DFT results

crystal	system	method	remark	result
amorphous InGaZnO4 of low density (5.24 g/cm³)	Zn atom (bonded to 4 O at 1.94 to 2.06 Å) (the lower in coupling of 2 such), defect-free, quenched sample 4	LAK on r2SCAN geometries	such values missed their lab check; a learned potential made the glass	C_Q (e²qQ/h) of ⁶⁷Zn 12.3 MHz
amorphous In-Zn-O with In:Zn = 1:3	Zn atom (bonded to 4 O; 3.99 Å from the defect) at an O vacancy (charge +2; the missing O was bonded to 1 In and 3 Zn; nearest metals In at 2.1 Å, Zn at 2.3 Å, Zn at 2.7 Å, Zn at 3.1 Å and Zn at 3.2 Å)	HSE06 on r2SCAN geometries	such values missed their lab check; a learned potential made the glass	C_Q (e²qQ/h) of ⁶⁷Zn -19.1 MHz
amorphous In-Ga-Zn oxide (In:Ga:Zn = 1:1:4)	Zn atom (bonded to 4 O; 2.58 Å from the defect) at interstitial H (charge +1; as a hydroxyl; nearest metals Ga at 2.4 Å, Zn at 2.6 Å, In at 2.6 Å, Ga at 3.1 Å and Ga at 3.5 Å)	DFT-r2SCAN	such values missed their lab check; a learned potential made the glass	C_Q (e²qQ/h) of ⁶⁷Zn -21.7 MHz; η (EFG) 0.24
amorphous In-Ga-Zn oxide (In:Ga:Zn = 1:3:2)	Zn atom (bonded to 4 O at 1.92 to 2.02 Å), defect-free, quenched sample 3	r2SCAN with semicore states	such values missed their lab check; a learned potential made the glass; the sign means little, as η is near 1	C_Q (e²qQ/h) of ⁶⁷Zn -14.6 MHz
amorphous mixed oxide of indium, gallium and zinc in the atomic proportions 1:3:6	Zn atom (bonded to 4 O at 1.89 to 1.97 Å), pristine, quenched model 2	r2SCAN with semicore states	such values missed their lab check; a learned potential made the glass	C_Q (e²qQ/h) of ⁶⁷Zn 7.7 MHz
amorphous mixed oxide of indium, gallium and zinc in the atomic proportions 1:1:2	Zn atom (bonded to 5 O at 2.00 to 2.17 Å), pristine, quenched model 2	HSE06 on r2SCAN geometries	such values missed their lab check; a learned potential made the glass	C_Q (e²qQ/h) of ⁶⁷Zn 21.8 MHz